formula; space group; system; theory; result; measured
Be2Zn2STe3; Pmm2; at 1.5 GPa; GGA-PBEsol; calculated Eg 1.45 eV; -
W₂CrMn; Fm-3m; -; SCAN+rVV10; cell volume per atom 13.2 A^3/atom; -
HgMg₇S₆Se₂; P3m1; -; HSE; calculated Eg 2.39 eV; -
RbNa₂Au₃BiP; R3m; -; GGA-PBEsol; formation energy per atom -0.35 eV atom⁻¹; -
PuSb; P4/mmm; -; PET-OMat-S (machine-learned potential); formation energy per atom -0.66 eV atom⁻¹; PuSb (Fm-3m): formation enthalpy -150 kJ/mol (298 K)
AsNO; I2₁2₁2₁; -; r²SCAN; calculated Eg 2.86 eV; -
In₅GaN₃As₃; Cm; -; DFT-LDA; formation energy per atom -0.07 eV atom⁻¹; -
Ge₃Sn₄C₅; P3m1; -; r²SCAN; "mass per unit volume 6.355 g/cm3; mean distance to the closest neighbouring atom 2.079 angstrom; unit cell dimension a 3.172 angstrom; lattice parameter c 22.57 angstrom; average distance from the Sn site to its first coordination shell 2.538 angstrom"; -